Simulation summary

crystal & space group & method & computed smallest valence-to-conduction band gap at the same k-point [eV] \\
\hline
HgZn4Te5 & I-4m2 & DD-r2SCANH & 1.547 \\